DFT results

With OFR2, we obtain for ScPtC2 in P4/nmm (on the lattice of ScCoC2) a density of states within about 0.2 eV of the Fermi level of 0.209 states/eV per atom.
Calculations on Nb3Mn2Pd in P4/mmm with HSE06 yield a lowest optical phonon at the zone centre (negative if imaginary) of 74.79 cm⁻¹.
Calculations on Ni3Nb2Mg in #123 (ε_biax = -1.6% in the (001) plane) with HSE06 yield a lowest optical phonon at the zone centre (negative if imaginary) of 97.01 cm⁻¹.
With LDA, we obtain for Zn2CdTe3 in #9 (ε_biax = -0.75% in the (001) plane) a volume of 29.2 Å³ per atom.